DFT results

compound; symmetry; system; theory; remark; density of states within about 0.2 eV of the Fermi level [states/eV per atom]
CaLaCuGa; -; (110)-oriented film, ca. 10 Å thick, outermost calcium exchanged for strontium; vdW-DF; -; 0.632
MgY₂Sc(110) slab; P4/mmm; film thickness 12.4 Å; optPBE-vdW; -; 1.776
Sc₂Cu₂In(100) slab; P4/mbm; film thickness 14.3 Å; AM05; -; 0.874
La3NiSn; P63/mmc; (10-10) surface, 6.4 Å film; r2SCAN meta-GGA; doubtful; 1.044
Y₃PdCu₂(101) slab; P4/mmm; film thickness 9.8 Å; GGA-PBEsol; -; 0.944
orthorhombic PdSn(110) slab; -; film thickness 9.9 Å; MS-PBEl; doubtful; 0.349
ZrAuAl₂(001) slab; Cmcm; film thickness 13.4 Å; GGA-PBEsol; -; 0.691
Ag₄In₅(100) slab; C2/m; film thickness 5.0 Å; r2SCAN meta-GGA; -; 0.428
Zr₆Zn₅In(001) slab; Immm; film thickness 13.1 Å; r2SCAN+SOC; -; 0.826
MoNi₂(001) slab; Cmcm; film thickness 4.2 Å; GGA-PBEsol; -; 1.008
TaPt₂(110) slab; I4/mmm; film thickness 4.8 Å; GGA-PBEsol; -; 0.678
ZrAg2In; Fm-3m; (110) surface, 7.1 Å film; GGA-PBEsol; -; 0.712
TaCo(110) slab; Cmcm; film thickness 4.2 Å; vdW-DF2; -; 1.083
La₆CSb₂; -; (111)-oriented film, slab thickness of about 12 Å, indexed in the ordered cell, La atoms nearest the surface replaced with Y; PBEsol+SOC; -; 1.131
Zr₆B₂CS₃(100) slab; C2/m; film thickness 15.0 Å; HSE06 hybrid DFT; -; 0.226
LaAuIn; -; (001)-oriented film, slab thickness of about 12 Å, indexed in the ordered cell, La atoms nearest the surface replaced with Sr; PBEsol+D4; -; 0.737